Simulation summary

[HISS] cubic ordered Mg2Si0.25Sn0.75 [Pm-3m]: theoretical direct band gap = 0.501 eV